compound & space group & case & functional & remark & result \\
\hline
LaFeGa5 & P4/mmm & - & PET-OMat-S (machine-learned potential) & not the ground state & VRH shear modulus G 49.86 GPa; E$_{VRH}$ 121.9 GPa; elastic tensor component C$_{11}$ 142.5 GPa; elastic tensor component C$_{12}$ 23.87 GPa; elastic tensor component C$_{13}$ 48.96 GPa; elastic tensor component C$_{33}$ 130.1 GPa \\
Na2 Se5 & C2/m, no. 12 & - & PET-MAD-S 1.6 (machine-learned potential) & without LO-TO splitting & ω$_{max}$(Γ) 260 cm⁻¹ \\
TaPtS2Se2 & P2/m & - & r2SCAN+D3(BJ) & - & DOS near E$_F$ (about ±0.2 eV) 0.509 states/eV per atom \\
FeSi-type RuSi & P213 & - & r2SCAN & - & volume 13.0 Å³ per atom \\
NiAs-type PtBi & - & - & TM & - & DOS near E$_F$ (about ±0.2 eV) 0.467 states/eV per atom; mean Fermi velocity ⟨v$_F$⟩ 8.946 10⁵ m/s \\
Br6 Cs2 W1 & Fm-3m, no. 225 & - & PBEsol+SOC & - & DOS near E$_F$ (about ±0.2 eV) 0.981 states/eV per atom \\
α-MnMoO4-type CrVO$_4$ & C2/m, no. 12 & at a pressure of 4.5 GPa & LDA+U & - & net magnetic moment μ 0.50 μ_B/atom \\
Ag1 Cu4 Ga1 & Cmmm, no. 65 & - & PBEsol & - & volume 12.8 Å³ per atom \\